Simulation summary

With ωB97M(2)//PBE0-D3(BJ), we obtain for the gas-phase reaction SiH3(NHiPr) → SiH2 + iPrNH2 (remark: not checked against measurements) a single-step barrier height in enthalpy at 298 K of 289.9 kJ mol⁻¹.

With r²SCAN-D4//ωB97X-D3(BJ), we obtain for the gas-phase protolysis Pt(MeCp)(CH3)3 + HCl → Pt(CH3)3Cl + MeCpH (MeCpH: 1-methylcyclopentadiene) (remark: the same calculation in ωB97M-V missed its lab check on activation energies; a lower saddle may exist) an enthalpic barrier at 298 K from infinitely separated reactants along the singlet reaction path of 47.1 kJ mol⁻¹.

Calculations on the gas-phase reaction PH2(OiPr) → PH3 + Me2CO with ωB97M(2)//PBE0-D3(BJ) (remark: not checked against measurements) yield a single-step barrier height in enthalpy at 298 K of 309.6 kJ mol⁻¹.

With r²SCAN-D4//ωB97X-D3(BJ), we obtain for the gas-phase reaction between MoOF4 and SiH2Cl2 yielding the addition product Mo(SiH2ClO)ClF4 (remark: not checked against measurements) an enthalpic barrier at 298 K from infinitely separated reactants along the singlet reaction path of 93.8 kJ mol⁻¹.

Calculations on the gas-phase formation of CH3SiCl(CH3)SiH3 and SiH3CH3 from SiCl(CH3)3 and Si2H6 by silylation with CCSD(T)//ωB97X-D3(BJ) (remark: not checked against measurements) yield an enthalpic barrier at 298 K from infinitely separated reactants along the singlet reaction path of 346.1 kJ mol⁻¹.

With PW6B95-D3(BJ)//ωB97X-D3(BJ), we obtain for the gas-phase reaction C6H5NH2 + cyclo[CH2SiH2CH2SiH2] → C6H5NHSiH2CH2SiH2CH3 (second reactant: a molecular model of a carbosilane ring of two Si; surface modeled: a low-k organosilicate) (remark: not checked against measurements) an enthalpic barrier at 298 K from infinitely separated reactants along the singlet reaction path of 139.6 kJ mol⁻¹.

With ωB97M(2)//PBE0-D3(BJ), we obtain for the gas-phase reaction HCOOH → CO2 + H2 (remark: the same calculation in ωB97M-V missed its lab check on main-group barriers) an activation enthalpy of an individual reaction step at 298 K of 287.8 kJ mol⁻¹.

With PBE0-D3(BJ)//ωB97X-D3(BJ), we obtain for the metathesis reaction SiH3N(CH3)2 + SiCl4 → SiH2ClN(CH3)2 + SiHCl3 in the gas phase (remark: not checked against measurements) an enthalpic barrier at 298 K from infinitely separated reactants along the singlet reaction path of 122.7 kJ mol⁻¹.